{"formula": "surface-hydroxylated m-HfO2(-111) (2.3 OH_t and 2.3 OH_br per nm²)", "case": "C atom (bonded to H and 2 C) of intact adsorbed acetylacetone (enol), 0.76 nm⁻² coverage", "xc": "r2SCAN ΔSCF on r2SCAN+rVV10 geometries", "remark": "not checked against measurements; at best metastable, as a reacted form is lower; a bond of the surface opens", "C 1s binding energy shift relative to C bonded to H and 2 C in gas-phase acetylacetone [eV]": -1.33, "initial-state part of the C 1s shift (relative to C bonded to H and 2 C in gaseous Hacac) [eV]": 0.11, "final-state (screening) part of the C 1s shift (relative to C bonded to H and 2 C in gaseous Hacac) [eV]": -1.44}
{"formula": "cobalt adatom on free-standing monolayer hexagonal BN", "xc": "HSE06", "remark": "such sites, shapes and spins missed their lab check", "total spin magnetisation (q = +1) [μB]": 2, "d_min(Co–N) in charge state +1 [Å]": 2.20, "Bader charge on Co (q = +1) [e]": 0.78, "total spin magnetisation (q = 0) [μB]": 3, "d_min(Co–N) in charge state 0 [Å]": 2.45, "Bader charge on Co (q = 0) [e]": 0.08}
{"formula": "cubic SrTiO3", "sg": "Pm-3m", "case": "Cl on O's site", "xc": "r²SCAN", "Bader charge of the Cl atom in charge state +1 [e]": -0.73}
{"formula": "gas-phase dissociative electron attachment e⁻ + SnCl4(OMe2) → SnCl3(OMe2)⁻ (as loosely held pieces) + Cl", "xc": "PBE0-D3(BJ)//ωB97X-D3(BJ)", "remark": "not checked against measurements", "thermochemical threshold E_th(0 K) [eV]": -0.45}
{"formula": "NO on hydroxylated wz-ZnO(10-10) (3.0 terminal OH, 3.0 bridging OH, 3.0 H2O per nm²)", "case": "associative (non-dissociative) adsorption at 0.75 nm⁻²", "xc": "r2SCAN+rVV10", "remark": "not checked against measurements", "energy of adsorption, negative when adsorption is favorable [eV]": -0.25}
{"formula": "amorphous InGaZnO4", "case": "O atom (bonded to 2 Ga and 1 Zn; 3.50 Å from the defect) at an O vacancy holding one H (charge -1; as H on metal; the missing O was bonded to 1 In and 3 Zn; nearest metals Zn at 1.7 Å, Zn at 1.9 Å, Zn at 2.6 Å, In at 3.1 Å and Ga at 3.3 Å)", "xc": "r²SCAN", "remark": "not checked against measurements; a learned potential made the glass; metals trap two of the electrons, and in HSE06 such forms are almost never as stable as charge +1; without the cell's charged background, about 0.2 eV higher per unit of positive charge; with the core hole its sign may differ", "initial-state oxygen 1s core-electron binding energy minus its mean value in the film without defects [eV]": 0.15, "O 1s binding energy shift in the initial-state approximation, relative to the same atom without the defect [eV]": 0.11}
{"formula": "interstitial H near the a-SiO2/a-InGaZnO4 interface", "case": "distance to interface 1 = 0.9 Å, in a-InGaZnO4, CN(O) = 1 at q = +1, CN(Ga) = 2 at q = -1", "xc": "HSE06", "remark": "one site in one model; one charge is only metastable; this method missed its lab check; includes rebonding", "ε_vert(0→+1) − E_VBM(a-InGaZnO4) [eV]": -0.16, "relaxation energy after the vertical transition from charge 0 to +1 [eV]": 6.03, "ΔQ = (Σ m_i ΔR_i²)^½ between charge states +1 and 0 [amu^½ Å]": 16.0}
{"formula": "clean GaAs(001)-β2(2×4)", "case": "reaction GaCl3(g) → GaCl2* + Cl* (dissociative adsorption; GaCl2 goes to the Ga atom and Cl to the As atom) at a threefold atom at the trench's edge and the dimer atom that it bears (bare Ga and bare As), 2.55 nm² cell", "xc": "RPBE//r2SCAN+rVV10", "remark": "not checked against measurements; one fragment hasn't reached its own site; other bonds change too", "ΔE_rxn from the separated reactants to the product [eV]": 0.99}
{"formula": "structure obtained from a monolayer of MoS2 by exchanging 2.9 S/nm² for 2 O apiece", "case": "periodic surface cell, 1.40 nm² in area", "xc": "RPBE//r2SCAN+rVV10", "remark": "a rebuilt layer, which a real surface needn't reach; this coverage is unstable against its neighbours, or a lower structure was missed", "vacuum-level shift ΔE_vac from the unmodified surface, with the slab-interior potential as reference [eV]": 0.26}
{"formula": "cubic In2O3", "case": "ruthenium replacing indium, most stable geometry for each charge state", "xc": "r²SCAN", "remark": "the supercell may bias an open shell's anisotropy; not checked against measurements", "lowest principal value of the defect elastic dipole, q = +1, Fermi energy at the valence-band maximum (expansion positive) [eV]": -6.9, "intermediate principal double-force moment of the defect (elastic dipole, positive = expansive), charge +1, Fermi level at the top of the valence band [eV]": -5.5, "P_max(q = +1, E_F = E_VBM), largest eigenvalue of the elastic dipole tensor (positive = expansion) [eV]": -5.2}
{"formula": "B2 RuAl", "case": "titanium replacing ruthenium", "xc": "r²SCAN", "remark": "not checked against measurements", "triply degenerate eigenvalue of the elastic dipole tensor (> 0 for dilatation of the crystal) [eV]": 6.9}
{"formula": "CH3CH(CH3)OH(ads) → CH3C(CH3)OH(ads) + H(ads) on the Rh(111) surface", "xc": "rev-vdW-DF2", "breaking C-H bond distance at the TS [Å]": 1.49, "absolute value of the transition-state imaginary frequency, frozen slab [1/cm]": 781, "total net Bader charge of the adsorbed species in the TS geometry [e]": 0.08, "zero-point energy correction to the forward activation energy [eV]": -0.16}